Calculated properties

[r2SCAN+rVV10] triclinic AlK3As2 (space group #2), self-localized electron (remark: no self-trapped carrier was found): trapping energy = 0.00 eV
[r2SCAN] tetragonal Nd10S19 (space group #86), self-localized electron (remark: no self-trapped carrier was found): trapping energy = 0.00 eV
[r2SCAN] rhombohedral AlZnPSe (space group #160), self-trapped hole (STH) (remark: no self-trapped carrier was found): trapping energy = 0.00 eV
[r2SCAN] RbMoO3(IO3) (space group Pna21), self-trapped electron: trapping energy = 0.61 eV, level below conduction band = 1.34 eV, distortion energy = 0.73 eV, hopping barrier = 0.06 eV
[r2SCAN+rVV10] tetragonal Li2KAsSe4 (space group #121), self-trapped hole (STH) (remark: no self-trapped carrier was found): trapping energy = 0.00 eV
[r2SCAN+rVV10] cinnabar-type HgSe (space group P3221), self-trapped hole (remark: no self-trapped carrier was found): trapping energy = 0.00 eV
[r2SCAN] Na2PdP2O7 (space group C2/c), self-trapped hole: trapping energy = 0.60 eV, level above valence band = 1.44 eV, distortion energy = 0.84 eV, hopping barrier = 0.18 eV
[r2SCAN] ZnSnAsP (space group I212121), self-trapped electron (remark: no self-trapped carrier was found): trapping energy = 0.00 eV
[r2SCAN+rVV10] InTe (space group R3m), self-trapped electron (remark: no self-trapped carrier was found): trapping energy = 0.00 eV
[r2SCAN] 2H-silver aluminate, self-localized electron (remark: no self-trapped carrier was found): trapping energy = 0.00 eV
[r2SCAN] monoclinic VSr2N3 (space group #15), self-localized electron (remark: no self-trapped carrier was found): trapping energy = 0.00 eV
[r2SCAN+rVV10] rhombohedral GaCdSbSe (space group #160), self-trapped hole (STH) (remark: no self-trapped carrier was found): trapping energy = 0.00 eV